compound	space group	case	theory	remark	result
tetragonal PdK2Si5S12	P4/nbm	P dopant on a S site	r²SCAN, against HSE06's band edges	-	acceptor transition level relative to the valence band maximum 0.68 eV; ionization energy of the deepest defect level, measured from the nearer band edge 0.68 eV; classical barrier for nonradiative carrier capture 2.40 eV
tetragonal CdMg3O4	I4/mmm	interstitial F	r²SCAN, against HSE06's band edges	-	acceptor transition level relative to the valence band maximum 0.98 eV; ionization energy of the deepest defect level, measured from the nearer band edge 0.98 eV
tetragonal Ga2NaKO4	I-4	Zn dopant on a Ga site	r²SCAN, against HSE06's band edges	-	acceptor transition level relative to the valence band maximum 2.13 eV; ionization energy of the deepest defect level, measured from the nearer band edge 2.13 eV
orthorhombic AlAgO2	-	Be dopant on an Al site	r²SCAN+rVV10, against HSE06's band edges	-	acceptor transition level relative to the valence band maximum 1.19 eV; ionization energy of the deepest defect level, measured from the nearer band edge 1.19 eV
triclinic Al3GaIn4P8	P1	Si dopant on a P site	r²SCAN+rVV10, against HSE06's band edges	-	acceptor transition level relative to the valence band maximum 0.49 eV; ionization energy of the deepest defect level, measured from the nearer band edge 0.49 eV; E_peak of the acceptor emission 1.74 eV; classical barrier for nonradiative carrier capture 5.87 eV
rhombohedral AgInC2O6	R-3	N dopant on an O site	r²SCAN, against HSE06's band edges	-	acceptor transition level relative to the valence band maximum 2.16 eV; energy depth of the deepest N-related level 2.01 eV
hexagonal Cd3MgI8	P63mc	Na dopant on a Cd site	r²SCAN+rVV10, against HSE06's band edges	-	acceptor transition level relative to the valence band maximum 0.68 eV; ionization energy of the deepest defect level, measured from the nearer band edge 0.68 eV; E_peak of the acceptor emission 1.53 eV; classical barrier for nonradiative carrier capture 0.64 eV
orthorhombic ScAgCl4	Cmmm	Mg dopant on a Sc site	r²SCAN, against HSE06's band edges	-	acceptor transition level relative to the valence band maximum 0.82 eV; ionization energy of the deepest defect level, measured from the nearer band edge 0.82 eV; E_peak of the acceptor emission 1.87 eV; classical barrier for nonradiative carrier capture 1.53 eV
rhombohedral Ca5O4S	R-3m	N dopant on an O site	r²SCAN, against HSE06's band edges	-	acceptor transition level relative to the valence band maximum 0.69 eV; energy depth of the deepest N-related level 0.69 eV
triclinic YSb4I15	P-1	Sn dopant on a Sb site	r²SCAN+rVV10, against HSE06's band edges	-	acceptor transition level relative to the valence band maximum 1.00 eV; ionization energy of the deepest defect level, measured from the nearer band edge 1.00 eV; defect luminescence band maximum 1.26 eV; classical barrier for nonradiative carrier capture 0.84 eV
tetragonal MgNa2SbBr	P4/nmm	missing Na atom	a hydrogen-like model (on r²SCAN's band mass)	a hydrogen-like estimate	acceptor transition level relative to the valence band maximum 0.03 eV; ionization energy of the deepest defect level, measured from the nearer band edge 0.03 eV
hexagonal Rh2Be3I12	P622	Li dopant on a Be site	r²SCAN+rVV10, against HSE06's band edges	-	acceptor transition level relative to the valence band maximum 1.12 eV; ionization energy of the deepest defect level, measured from the nearer band edge 1.08 eV
monoclinic Ge2B2O5	C2/c	N dopant on an O site	r²SCAN+rVV10, against HSE06's band edges	relaxed again to an a axis 10% shorter than its try's	acceptor transition level relative to the valence band maximum 2.23 eV; energy depth of the deepest N-related level 2.23 eV
orthorhombic NbCuCs2Te4	Fddd	Sb dopant on a Te site	r²SCAN, against HSE06's band edges	-	acceptor transition level relative to the valence band maximum 0.81 eV; ionization energy of the deepest defect level, measured from the nearer band edge 0.65 eV
tetragonal AlGa3Cu4Te8	P-4	missing Cu atom	a hydrogen-like model (on r²SCAN+rVV10's band mass)	a hydrogen-like estimate	acceptor transition level relative to the valence band maximum 0.03 eV; ionization energy of the deepest defect level, measured from the nearer band edge 0.03 eV
monoclinic ZrPtBa3Se2S4	Cc	K dopant on a Ba site	r²SCAN, against HSE06's band edges	-	acceptor transition level relative to the valence band maximum 0.49 eV; ionization energy of the deepest defect level, measured from the nearer band edge 0.49 eV; E_peak of the acceptor emission 1.55 eV; classical barrier for nonradiative carrier capture 1.48 eV
trigonal C4H	P-3m1	B dopant on a C site	r²SCAN+rVV10, against HSE06's band edges	-	acceptor transition level relative to the valence band maximum 0.38 eV; ionization energy of the deepest defect level, measured from the nearer band edge 0.38 eV; E_peak of the acceptor emission 4.35 eV; classical barrier for nonradiative carrier capture 32.14 eV
WZ GaAs	-	Zn dopant on a Ga site	a hydrogen-like model (on r²SCAN's band mass)	a hydrogen-like estimate	acceptor transition level relative to the valence band maximum 0.04 eV; ionization energy of the deepest defect level, measured from the nearer band edge 0.04 eV
GeSi5C6	P31m	B on C's site	r²SCAN+rVV10, against HSE06's band edges	-	acceptor transition level relative to the valence band maximum 0.57 eV; ionization energy of the deepest defect level, measured from the nearer band edge 0.57 eV
orthorhombic ZnMg3Se4	Pmn21	Li dopant on a Mg site	r²SCAN+rVV10, against HSE06's band edges	-	acceptor transition level relative to the valence band maximum 0.81 eV; ionization energy of the deepest defect level, measured from the nearer band edge 0.81 eV; E_peak of the acceptor emission 1.92 eV; classical barrier for nonradiative carrier capture 1.39 eV
trigonal Sn5MgSi4Te12	P312	interstitial H	a hydrogen-like model (on r²SCAN+rVV10's band mass)	a hydrogen-like estimate	acceptor transition level relative to the valence band maximum 0.00 eV; ionization energy of the deepest defect level, measured from the nearer band edge 0.00 eV
monoclinic VLaO4	P21/c	Si dopant on a vanadium site	r²SCAN, against HSE06's band edges	-	acceptor transition level relative to the valence band maximum 1.51 eV; ionization energy of the deepest defect level, measured from the nearer band edge 1.51 eV
triclinic BiAg2Cl2F3	P-1	missing Ag atom	r²SCAN, against HSE06's band edges	relaxed again to a c axis 7% shorter than its try's	acceptor transition level relative to the valence band maximum 0.98 eV; ionization energy of the deepest defect level, measured from the nearer band edge 0.98 eV
GaAl2As2P	Cmc21	Ge on As's site	r²SCAN, against HSE06's band edges	-	acceptor transition level relative to the valence band maximum 0.52 eV; ionization energy of the deepest defect level, measured from the nearer band edge 0.52 eV; E_peak of the acceptor emission 1.45 eV; classical barrier for nonradiative carrier capture 2.28 eV
orthorhombic BeZnS2	Pna21	P dopant on a S site	r²SCAN, against HSE06's band edges	-	acceptor transition level relative to the valence band maximum 1.23 eV; ionization energy of the deepest defect level, measured from the nearer band edge 1.23 eV; E_peak of the acceptor emission 2.98 eV; classical barrier for nonradiative carrier capture 4.87 eV
trigonal Y2O2Se	P-3m1	Ca dopant on an Y site	a hydrogen-like model (on r²SCAN's band mass)	a hydrogen-like estimate	acceptor transition level relative to the valence band maximum 0.07 eV; ionization energy of the deepest defect level, measured from the nearer band edge 0.07 eV
orthorhombic InZn2AgS4	Pmn21	Na dopant on a Zn site	r²SCAN, against HSE06's band edges	-	acceptor transition level relative to the valence band maximum 0.16 eV; ionization energy of the deepest defect level, measured from the nearer band edge 0.16 eV
orthorhombic AlTeI	Pnma	Be dopant on an Al site	r²SCAN+rVV10, against HSE06's band edges	-	acceptor transition level relative to the valence band maximum 0.84 eV; ionization energy of the deepest defect level, measured from the nearer band edge 0.84 eV; classical barrier for nonradiative carrier capture 1.67 eV
orthorhombic MgLaCsTe3	Cmcm	Li dopant on a Mg site	r²SCAN, against HSE06's band edges	-	acceptor transition level relative to the valence band maximum 0.56 eV; ionization energy of the deepest defect level, measured from the nearer band edge 0.56 eV; classical barrier for nonradiative carrier capture 0.74 eV
orthorhombic Ga2ZnGeN4	Pmn21	Al dopant on a Ge site	r²SCAN, against HSE06's band edges	-	acceptor transition level relative to the valence band maximum 0.28 eV; ionization energy of the deepest defect level, measured from the nearer band edge 0.28 eV
orthorhombic AlTeAt	Pnma	Be dopant on an Al site	r²SCAN+rVV10, against HSE06's band edges	-	acceptor transition level relative to the valence band maximum 0.56 eV; ionization energy of the deepest defect level, measured from the nearer band edge 0.56 eV; defect luminescence band maximum 1.47 eV; classical barrier for nonradiative carrier capture 1.54 eV
triclinic Al6Zn2Cu3Li3SeS13	P1	P dopant on a S site	r²SCAN, against HSE06's band edges	-	acceptor transition level relative to the valence band maximum 0.39 eV; ionization energy of the deepest defect level, measured from the nearer band edge 0.39 eV